DFT results

HSE06 on r2SCAN geometries predicts that an O atom (bonded to 1 Ga and 2 Zn; 2.90 Å from the defect) at interstitial H (charge +1; as a hydroxyl; nearest metals Zn at 2.4 Å, In at 2.7 Å, Zn at 2.9 Å, Ga at 3.0 Å and Zn at 3.0 Å) in amorphous InGaZnO4 (cooled at 3 K/ps) (remark: such values missed their lab check; a learned potential made the glass; includes a lasting rearrangement of the glass) has a quadrupole coupling C_Q of ¹⁷O of 3.58 MHz.

HSE06 on r2SCAN geometries predicts that an O atom (bonded to 1 In, 1 Ga and 1 Zn; 1.73 Å from the defect) at an O vacancy holding two H (charge +2; as one H on metal and a hydroxyl; the missing O was bonded to 3 In and 1 Ga; nearest metals Ga at 1.8 Å, In at 2.3 Å, In at 2.5 Å, In at 2.5 Å and Ga at 3.6 Å) in amorphous phase of In-Ga-Zn-O with 2:1:2 cation stoichiometry (remark: such values missed their lab check; a learned potential made the glass) has a quadrupole coupling C_Q of ¹⁷O of 3.31 MHz.

HSE06 on r2SCAN geometries predicts that an O atom (bonded to 2 In, 1 Ga and 1 Zn; 3.92 Å from the defect) at an O vacancy (charge 0; the missing O was bonded to 1 In and 2 Ga; nearest metals Ga at 1.5 Å, Ga at 1.6 Å, In at 2.7 Å, Zn at 3.3 Å and In at 3.5 Å) in amorphous In-Ga-Zn oxide (In:Ga:Zn = 1:3:2) (remark: such values missed their lab check; a learned potential made the glass) has a quadrupole coupling C_Q of ¹⁷O of -2.59 MHz.

r²SCAN predicts that an O atom (bonded to 2 In and 1 Zn; 3.33 Å from the defect) at an O vacancy holding one H (charge +1; as H on metal; the missing O was bonded to 1 In, 1 Ga and 2 Zn; nearest metals In at 1.9 Å, Zn at 2.0 Å, Zn at 2.1 Å, Ga at 2.2 Å and Ga at 3.6 Å) in amorphous phase of In-Ga-Zn-O with 2:1:1 cation stoichiometry (remark: such values missed their lab check; a learned potential made the glass) has a quadrupole coupling C_Q of ¹⁷O of 4.62 MHz and a field-gradient asymmetry η of 0.17.

LAK on r2SCAN geometries gives an O atom (bonded to 1 Ga and 3 Zn; 3.76 Å from the defect) at interstitial H (charge +1; as a hydroxyl; nearest metals Ga at 2.2 Å, Ga at 2.3 Å, Ga at 2.6 Å, Ga at 2.8 Å and Ga at 3.4 Å) in amorphous gallium zinc oxide with an atomic Ga:Zn ratio of 2:1 (remark: such values missed their lab check; a learned potential made the glass) a quadrupole coupling C_Q of ¹⁷O of 3.67 MHz.

r²SCAN predicts that an O atom (bonded to 4 In; 2.66 Å from the defect) at an O vacancy holding one H (charge +1; as H on metal; the missing O was bonded to 3 In; nearest metals In at 2.0 Å, In at 2.1 Å, In at 2.2 Å, In at 3.7 Å and In at 3.7 Å) in amorphous indium gallium oxide with an atomic In:Ga ratio of 3:1 (remark: such values missed their lab check; a learned potential made the glass) has a quadrupole coupling C_Q of ¹⁷O of -2.46 MHz and a field-gradient asymmetry η of 0.88.

HSE06 on r2SCAN geometries predicts that an O atom (of a hydroxyl; neighbours In at 2.19 Å (which has 6 O), In at 2.21 Å (6 O), In at 2.44 Å (6 O); H at 0.966 Å; 0.97 Å from the defect) at interstitial H (charge +1; as a hydroxyl; nearest metals Zn at 2.3 Å, In at 2.6 Å, In at 2.7 Å, In at 2.7 Å and Zn at 3.0 Å) in amorphous phase of In-Ga-Zn-O with 5:1:3 cation stoichiometry (remark: such values missed their lab check; a learned potential made the glass) has a quadrupole coupling C_Q of ¹⁷O of -7.05 MHz and a field-gradient asymmetry η of 0.58.

LAK on r2SCAN geometries gives an O atom (bonded to 3 In and 1 Ga at 1.94 to 2.24 Å) in amorphous phase of In-Ga-Zn-O with 3:2:1 cation stoichiometry (defect-free, quenched sample 2) (remark: such values missed their lab check; a learned potential made the glass) a quadrupole coupling C_Q of ¹⁷O of 2.20 MHz.

HSE06 on r2SCAN geometries gives an O atom (bonded to 3 In and 1 Zn at 2.02 to 2.25 Å) in amorphous phase of In-Ga-Zn-O with 4:2:3 cation stoichiometry (defect-free, quenched sample 4) (remark: such values missed their lab check; a learned potential made the glass) a quadrupole coupling C_Q of ¹⁷O of 1.67 MHz.

HSE06 on r2SCAN geometries gives an O atom (bonded to 4 Zn at 1.89 to 2.03 Å) (the lower in coupling of 2 such) in amorphous phase of In-Ga-Zn-O with 5:1:6 cation stoichiometry (defect-free, quenched sample 2) (remark: such values missed their lab check; a learned potential made the glass) a quadrupole coupling C_Q of ¹⁷O of -1.07 MHz.

HSE06 on r2SCAN geometries gives an O atom (bonded to 2 Ga and 1 Zn; 1.91 Å from the defect) at interstitial H (charge -1; as a hydroxyl; nearest metals Ga at 2.4 Å, Zn at 2.4 Å, Ga at 2.7 Å, Ga at 2.8 Å and Ga at 2.8 Å) in amorphous gallium zinc oxide with an atomic Ga:Zn ratio of 1:1 (remark: such values missed their lab check; a learned potential made the glass; metals trap two of the electrons, and in HSE06 such forms are almost never as stable as charge +1; includes a lasting rearrangement of the glass) a quadrupole coupling C_Q of ¹⁷O of 4.03 MHz.

HSE06 on r2SCAN geometries gives an O atom (bonded to 2 In, 1 Ga and 1 Zn; 3.52 Å from the defect) at interstitial H (charge -1; as a hydroxyl; nearest metals In at 2.6 Å, In at 2.6 Å, Zn at 2.7 Å, In at 2.8 Å and In at 2.8 Å) in amorphous phase of In-Ga-Zn-O with 4:1:1 cation stoichiometry (remark: such values missed their lab check; a learned potential made the glass; metals trap two of the electrons, and in HSE06 such forms are almost never as stable as charge +1) a quadrupole coupling C_Q of ¹⁷O of 2.49 MHz.

r²SCAN predicts that an O atom (bonded to 2 In and 1 Ga; 2.57 Å from the defect) at an O vacancy holding one H (charge +1; as H on metal; the missing O was bonded to 4 In; nearest metals In at 2.1 Å, In at 2.2 Å, In at 2.3 Å, Ga at 3.3 Å and In at 3.6 Å) in amorphous indium gallium oxide with an atomic In:Ga ratio of 1:2 (remark: such values missed their lab check; a learned potential made the glass) has a quadrupole coupling C_Q of ¹⁷O of 4.13 MHz and a field-gradient asymmetry η of 0.57.

r²SCAN predicts that an O atom (bonded to 1 In and 3 Zn; 3.95 Å from the defect) at an O vacancy (charge +2; the missing O was bonded to 2 In and 1 Ga; nearest metals In at 2.3 Å, In at 2.4 Å, Ga at 2.6 Å, Zn at 3.4 Å and Ga at 3.5 Å) in amorphous phase of In-Ga-Zn-O with 3:1:2 cation stoichiometry (remark: such values missed their lab check; a learned potential made the glass; the sign means little, as η is near 1) has a quadrupole coupling C_Q of ¹⁷O of 2.80 MHz and a field-gradient asymmetry η of 0.96.

r²SCAN predicts that an O atom (bonded to 1 In, 2 Ga and 1 Zn; 3.00 Å from the defect) at an O vacancy (charge 0; the missing O was bonded to 1 In and 2 Ga; nearest metals Ga at 1.6 Å, Ga at 1.7 Å, In at 2.0 Å, Ga at 3.0 Å and Ga at 3.3 Å) in amorphous In-Ga-Zn oxide (In:Ga:Zn = 1:4:1) (remark: such values missed their lab check; a learned potential made the glass) has a quadrupole coupling C_Q of ¹⁷O of -3.27 MHz and a field-gradient asymmetry η of 0.69.

r²SCAN gives an O atom (bonded to 1 In and 3 Zn; 3.99 Å from the defect) at an O vacancy holding one H (charge -1; as H on metal; the missing O was bonded to 4 Zn; nearest metals Zn at 1.8 Å, Zn at 1.9 Å, Zn at 2.2 Å, Zn at 2.8 Å and Zn at 3.4 Å) in amorphous indium zinc oxide with an atomic In:Zn ratio of 1:5 (remark: such values missed their lab check; a learned potential made the glass; it may ionize in a larger cell; metals trap two of the electrons, and in HSE06 such forms are almost never as stable as charge +1; the sign means little, as η is near 1) a quadrupole coupling C_Q of ¹⁷O of 2.38 MHz and a field-gradient asymmetry η of 0.91.